With r2SCAN, we obtain for an O atom (bonded to 2 In, 1 Ga and 1 Zn; to 2 In and 1 Ga without the defect; 4.00 Å from the defect) at interstitial H (charge +1; as a hydroxyl; nearest metals Zn at 2.6 Å, Zn at 2.6 Å, Zn at 2.7 Å, In at 2.9 Å and Ga at 3.1 Å) in amorphous InGaZnO4 (cooled at 270 K/ps) (remark: such values missed their lab check; a learned potential made the glass) a ¹⁷O C_Q of 2.98 MHz and an electric-field-gradient (EFG) asymmetry η of 0.87.